First-principles data

Q: What does DFT-r2SCAN give for langasite-type La3Ga5ZrO14 (evaluated at temperature T = 300 K)?
A: The heat-carrier mean free path (median) is 5.8 nm, the median v_g of heat-carrying phonons is 2.2 km/s and the median τ of heat-carrying phonons is 2.6 ps.